crystal	case	method	remark	log10 of the uptake rate on W(110) over that on fluorinated HfO2 at 150 °C	log10 of the uptake rate on W(110) over that on fluorinated HfO2 at 250 °C	log10 of the uptake rate on W(110) over that on fluorinated HfO2 at 350 °C
bare W(110) vs. amorphous HfO2 at an F density of 6.7 nm⁻²	initial uptake of tetrakis(dimethylamido)hafnium with no inhibitor, precursor at 10 Pa	transition-state theory on r2SCAN+rVV10 (no better than guessing on published processes)	this method missed its lab check on sticking probabilities; first steps on ideal surfaces, not a film's selectivity; one patch of a glass that a learned potential made; the slab has a lower form; this approach missed its lab check on selectivity; uptake on W(110) may be too high; uptake on fluorinated HfO2 may be too high	0.0	0.0	0.0